DFT results

compound & symmetry & system & functional & remark & result \\
\hline
Ca2Pd6Ge3 & P-62m & - & SOGGA & doubtful: it includes the strain energy of another functional's geometry & formation energy per atom -0.62 eV per atom \\
HfSnS2 & R-3m & neutral hafnium-site vacancy, calculated in a cell of 36 atoms & SG4 & - & D(E) averaged from about 0.4 eV below to about 0.4 eV above EF 0.340 states/eV per atom \\
Hf5Co4Pd & P4/mmm & neutral antisite palladium on the hafnium sublattice (site 1 of 3), 40 atoms per supercell, pure elements as reference & r2SCAN+rVV10 & doubtful: it includes the strain energy of another functional's geometry & ΔEf 1.29 eV \\
CrIr2(10-10) & P-62m & 12.4 Å slab & BLYP & doubtful: it includes the strain energy of another functional's geometry & γ_surf 1.98 J m⁻² \\